First-principles data

Pr3AsS5Cl2 (space group Cc) by r2SCAN meta-GGA -> phonon free energy F_ph(50 K) 33 meV atom⁻¹, phonon free energy F_ph(100 K) 29 meV atom⁻¹, phonon free energy F_ph(200 K) 10 meV atom⁻¹, phonon free energy F_ph(298 K) -20 meV atom⁻¹, phonon free energy F_ph(600 K) -153 meV atom⁻¹, phonon free energy F_ph(1000 K) -389 meV atom⁻¹
NaBa3BiO6 (space group R-3c) by r2SCAN meta-GGA -> phonon free energy F_ph(50 K) 44 meV atom⁻¹, phonon free energy F_ph(100 K) 41 meV atom⁻¹, phonon free energy F_ph(200 K) 26 meV atom⁻¹, phonon free energy F_ph(298 K) 2 meV atom⁻¹, phonon free energy F_ph(600 K) -114 meV atom⁻¹, phonon free energy F_ph(1000 K) -325 meV atom⁻¹
cesium guanidinate (space group Pnma) by r²SCAN+rVV10 -> phonon free energy F_ph(50 K) 198 meV atom⁻¹, phonon free energy F_ph(100 K) 196 meV atom⁻¹, phonon free energy F_ph(200 K) 186 meV atom⁻¹, phonon free energy F_ph(298 K) 172 meV atom⁻¹, phonon free energy F_ph(600 K) 108 meV atom⁻¹, phonon free energy F_ph(1000 K) -18 meV atom⁻¹
Mg2Mn(PO4)2 (space group P21/c) by r²SCAN+U -> phonon free energy F_ph(50 K) 90 meV atom⁻¹, phonon free energy F_ph(100 K) 89 meV atom⁻¹, phonon free energy F_ph(200 K) 82 meV atom⁻¹, phonon free energy F_ph(298 K) 69 meV atom⁻¹, phonon free energy F_ph(600 K) -3 meV atom⁻¹, phonon free energy F_ph(1000 K) -150 meV atom⁻¹
Sb2Se (space group P-3m1) by r²SCAN+rVV10 -> phonon free energy F_ph(50 K) 17 meV atom⁻¹, phonon free energy F_ph(100 K) 10 meV atom⁻¹, phonon free energy F_ph(200 K) -20 meV atom⁻¹, phonon free energy F_ph(298 K) -62 meV atom⁻¹, phonon free energy F_ph(600 K) -235 meV atom⁻¹, phonon free energy F_ph(1000 K) -525 meV atom⁻¹
MgNiO2 (space group I41/amd) by r²SCAN+U -> phonon free energy F_ph(50 K) 68 meV atom⁻¹, phonon free energy F_ph(100 K) 67 meV atom⁻¹, phonon free energy F_ph(200 K) 61 meV atom⁻¹, phonon free energy F_ph(298 K) 49 meV atom⁻¹, phonon free energy F_ph(600 K) -27 meV atom⁻¹, phonon free energy F_ph(1000 K) -182 meV atom⁻¹
Rh2VSn (space group I4/mmm) by r2SCAN meta-GGA -> phonon free energy F_ph(50 K) 30 meV atom⁻¹, phonon free energy F_ph(100 K) 26 meV atom⁻¹, phonon free energy F_ph(200 K) 7 meV atom⁻¹, phonon free energy F_ph(298 K) -23 meV atom⁻¹, phonon free energy F_ph(600 K) -157 meV atom⁻¹, phonon free energy F_ph(1000 K) -395 meV atom⁻¹
Bi8Se9 (space group R-3m) by r²SCAN+rVV10 -> phonon free energy F_ph(50 K) 16 meV atom⁻¹, phonon free energy F_ph(100 K) 8 meV atom⁻¹, phonon free energy F_ph(200 K) -23 meV atom⁻¹, phonon free energy F_ph(298 K) -67 meV atom⁻¹, phonon free energy F_ph(600 K) -244 meV atom⁻¹, phonon free energy F_ph(1000 K) -539 meV atom⁻¹
GeRuS (space group Pmn21) by r2SCAN meta-GGA -> phonon free energy F_ph(50 K) 46 meV atom⁻¹, phonon free energy F_ph(100 K) 44 meV atom⁻¹, phonon free energy F_ph(200 K) 33 meV atom⁻¹, phonon free energy F_ph(298 K) 12 meV atom⁻¹, phonon free energy F_ph(600 K) -93 meV atom⁻¹, phonon free energy F_ph(1000 K) -289 meV atom⁻¹
AuAsO2 (space group C2) by r²SCAN+rVV10 -> phonon free energy F_ph(50 K) 59 meV atom⁻¹, phonon free energy F_ph(100 K) 55 meV atom⁻¹, phonon free energy F_ph(200 K) 39 meV atom⁻¹, phonon free energy F_ph(298 K) 15 meV atom⁻¹, phonon free energy F_ph(600 K) -97 meV atom⁻¹, phonon free energy F_ph(1000 K) -300 meV atom⁻¹
MgHfWO6 (space group P42nm) by r2SCAN meta-GGA -> phonon free energy F_ph(50 K) 70 meV atom⁻¹, phonon free energy F_ph(100 K) 69 meV atom⁻¹, phonon free energy F_ph(200 K) 60 meV atom⁻¹, phonon free energy F_ph(298 K) 45 meV atom⁻¹, phonon free energy F_ph(600 K) -37 meV atom⁻¹, phonon free energy F_ph(1000 K) -202 meV atom⁻¹
Ca10(AsO4)6Se (space group P-3) by r2SCAN meta-GGA -> phonon free energy F_ph(50 K) 67 meV atom⁻¹, phonon free energy F_ph(100 K) 65 meV atom⁻¹, phonon free energy F_ph(200 K) 54 meV atom⁻¹, phonon free energy F_ph(298 K) 36 meV atom⁻¹, phonon free energy F_ph(600 K) -56 meV atom⁻¹, phonon free energy F_ph(1000 K) -233 meV atom⁻¹
AgHg2BS4 (space group Pmn21) by r2SCAN meta-GGA -> phonon free energy F_ph(50 K) 40 meV atom⁻¹, phonon free energy F_ph(100 K) 33 meV atom⁻¹, phonon free energy F_ph(200 K) 11 meV atom⁻¹, phonon free energy F_ph(298 K) -22 meV atom⁻¹, phonon free energy F_ph(600 K) -161 meV atom⁻¹, phonon free energy F_ph(1000 K) -403 meV atom⁻¹
Li6WN4 (space group P42/nmc) by r2SCAN meta-GGA -> phonon free energy F_ph(50 K) 82 meV atom⁻¹, phonon free energy F_ph(100 K) 81 meV atom⁻¹, phonon free energy F_ph(200 K) 76 meV atom⁻¹, phonon free energy F_ph(298 K) 66 meV atom⁻¹, phonon free energy F_ph(600 K) 0.0 meV atom⁻¹, phonon free energy F_ph(1000 K) -142 meV atom⁻¹
LaAcO2Te (space group I4mm) by r2SCAN meta-GGA -> phonon free energy F_ph(50 K) 38 meV atom⁻¹, phonon free energy F_ph(100 K) 33 meV atom⁻¹, phonon free energy F_ph(200 K) 14 meV atom⁻¹, phonon free energy F_ph(298 K) -16 meV atom⁻¹, phonon free energy F_ph(600 K) -147 meV atom⁻¹, phonon free energy F_ph(1000 K) -379 meV atom⁻¹
matlockite-type barium fluoride bromide (space group P4/nmm) by r²SCAN+rVV10 -> phonon free energy F_ph(50 K) 25 meV atom⁻¹, phonon free energy F_ph(100 K) 20 meV atom⁻¹, phonon free energy F_ph(200 K) -4 meV atom⁻¹, phonon free energy F_ph(298 K) -39 meV atom⁻¹, phonon free energy F_ph(600 K) -189 meV atom⁻¹, phonon free energy F_ph(1000 K) -448 meV atom⁻¹
ilmenite NaSbO3 (space group R-3) by r2SCAN meta-GGA -> phonon free energy F_ph(50 K) 68 meV atom⁻¹, phonon free energy F_ph(100 K) 67 meV atom⁻¹, phonon free energy F_ph(200 K) 58 meV atom⁻¹, phonon free energy F_ph(298 K) 42 meV atom⁻¹, phonon free energy F_ph(600 K) -42 meV atom⁻¹, phonon free energy F_ph(1000 K) -209 meV atom⁻¹
CsCl-type YbAg by r2SCAN meta-GGA -> phonon free energy F_ph(50 K) 12 meV atom⁻¹, phonon free energy F_ph(100 K) 2 meV atom⁻¹, phonon free energy F_ph(200 K) -34 meV atom⁻¹, phonon free energy F_ph(298 K) -81 meV atom⁻¹, phonon free energy F_ph(600 K) -273 meV atom⁻¹, phonon free energy F_ph(1000 K) -587 meV atom⁻¹
GeBr2F10 (space group P21/c) by r²SCAN+rVV10 -> phonon free energy F_ph(50 K) 54 meV atom⁻¹, phonon free energy F_ph(100 K) 50 meV atom⁻¹, phonon free energy F_ph(200 K) 36 meV atom⁻¹, phonon free energy F_ph(298 K) 12 meV atom⁻¹, phonon free energy F_ph(600 K) -97 meV atom⁻¹, phonon free energy F_ph(1000 K) -299 meV atom⁻¹
FeSi-type cobalt monosilicide by r2SCAN meta-GGA -> phonon free energy F_ph(50 K) 54 meV atom⁻¹, phonon free energy F_ph(100 K) 53 meV atom⁻¹, phonon free energy F_ph(200 K) 45 meV atom⁻¹, phonon free energy F_ph(298 K) 29 meV atom⁻¹, phonon free energy F_ph(600 K) -61 meV atom⁻¹, phonon free energy F_ph(1000 K) -238 meV atom⁻¹
Ca2In2S5 (space group P-3m1) by r²SCAN+rVV10 -> phonon free energy F_ph(50 K) 36 meV atom⁻¹, phonon free energy F_ph(100 K) 33 meV atom⁻¹, phonon free energy F_ph(200 K) 16 meV atom⁻¹, phonon free energy F_ph(298 K) -11 meV atom⁻¹, phonon free energy F_ph(600 K) -136 meV atom⁻¹, phonon free energy F_ph(1000 K) -361 meV atom⁻¹
Cs2GeF6 (space group Fm-3m) by r2SCAN meta-GGA -> phonon free energy F_ph(50 K) 46 meV atom⁻¹, phonon free energy F_ph(100 K) 41 meV atom⁻¹, phonon free energy F_ph(200 K) 21 meV atom⁻¹, phonon free energy F_ph(298 K) -8 meV atom⁻¹, phonon free energy F_ph(600 K) -135 meV atom⁻¹, phonon free energy F_ph(1000 K) -361 meV atom⁻¹
YCuS2 (space group P3m1) by r2SCAN meta-GGA -> phonon free energy F_ph(50 K) 35 meV atom⁻¹, phonon free energy F_ph(100 K) 31 meV atom⁻¹, phonon free energy F_ph(200 K) 14 meV atom⁻¹, phonon free energy F_ph(298 K) -14 meV atom⁻¹, phonon free energy F_ph(600 K) -141 meV atom⁻¹, phonon free energy F_ph(1000 K) -369 meV atom⁻¹
K-jarosite (KFe3(SO4)2(OH)6) by r²SCAN+U -> phonon free energy F_ph(50 K) 135 meV atom⁻¹, phonon free energy F_ph(100 K) 134 meV atom⁻¹, phonon free energy F_ph(200 K) 127 meV atom⁻¹, phonon free energy F_ph(298 K) 114 meV atom⁻¹, phonon free energy F_ph(600 K) 47 meV atom⁻¹, phonon free energy F_ph(1000 K) -90 meV atom⁻¹
CaNbO4 (space group P-1) by r2SCAN meta-GGA -> phonon free energy F_ph(50 K) 69 meV atom⁻¹, phonon free energy F_ph(100 K) 68 meV atom⁻¹, phonon free energy F_ph(200 K) 59 meV atom⁻¹, phonon free energy F_ph(298 K) 43 meV atom⁻¹, phonon free energy F_ph(600 K) -42 meV atom⁻¹, phonon free energy F_ph(1000 K) -209 meV atom⁻¹
Cs3MnCl5 (space group I4/mcm) by r²SCAN+U+rVV10 -> phonon free energy F_ph(50 K) 19 meV atom⁻¹, phonon free energy F_ph(100 K) 10 meV atom⁻¹, phonon free energy F_ph(200 K) -22 meV atom⁻¹, phonon free energy F_ph(298 K) -65 meV atom⁻¹, phonon free energy F_ph(600 K) -241 meV atom⁻¹, phonon free energy F_ph(1000 K) -534 meV atom⁻¹
K2PtAs2 (space group Cmcm) by r²SCAN+rVV10 -> phonon free energy F_ph(50 K) 21 meV atom⁻¹, phonon free energy F_ph(100 K) 14 meV atom⁻¹, phonon free energy F_ph(200 K) -14 meV atom⁻¹, phonon free energy F_ph(298 K) -53 meV atom⁻¹, phonon free energy F_ph(600 K) -217 meV atom⁻¹, phonon free energy F_ph(1000 K) -495 meV atom⁻¹
Cu2ZnGeTe3S (space group Cm) by r²SCAN+rVV10 -> phonon free energy F_ph(50 K) 27 meV atom⁻¹, phonon free energy F_ph(100 K) 21 meV atom⁻¹, phonon free energy F_ph(200 K) -2 meV atom⁻¹, phonon free energy F_ph(298 K) -36 meV atom⁻¹, phonon free energy F_ph(600 K) -183 meV atom⁻¹, phonon free energy F_ph(1000 K) -439 meV atom⁻¹
Ba2NiN2 (space group I4/mmm) by r2SCAN meta-GGA -> phonon free energy F_ph(50 K) 41 meV atom⁻¹, phonon free energy F_ph(100 K) 37 meV atom⁻¹, phonon free energy F_ph(200 K) 17 meV atom⁻¹, phonon free energy F_ph(298 K) -12 meV atom⁻¹, phonon free energy F_ph(600 K) -142 meV atom⁻¹, phonon free energy F_ph(1000 K) -373 meV atom⁻¹
Sr3NiPtO6 (space group R-3c) by r²SCAN+U -> phonon free energy F_ph(50 K) 54 meV atom⁻¹, phonon free energy F_ph(100 K) 52 meV atom⁻¹, phonon free energy F_ph(200 K) 40 meV atom⁻¹, phonon free energy F_ph(298 K) 20 meV atom⁻¹, phonon free energy F_ph(600 K) -81 meV atom⁻¹, phonon free energy F_ph(1000 K) -271 meV atom⁻¹
MgBe2Se3 (space group Cc) by r2SCAN meta-GGA -> phonon free energy F_ph(50 K) 50 meV atom⁻¹, phonon free energy F_ph(100 K) 47 meV atom⁻¹, phonon free energy F_ph(200 K) 34 meV atom⁻¹, phonon free energy F_ph(298 K) 12 meV atom⁻¹, phonon free energy F_ph(600 K) -94 meV atom⁻¹, phonon free energy F_ph(1000 K) -293 meV atom⁻¹
Sr3Al2TiO9 (space group P-3m1) by r2SCAN meta-GGA -> phonon free energy F_ph(50 K) 61 meV atom⁻¹, phonon free energy F_ph(100 K) 59 meV atom⁻¹, phonon free energy F_ph(200 K) 50 meV atom⁻¹, phonon free energy F_ph(298 K) 34 meV atom⁻¹, phonon free energy F_ph(600 K) -55 meV atom⁻¹, phonon free energy F_ph(1000 K) -228 meV atom⁻¹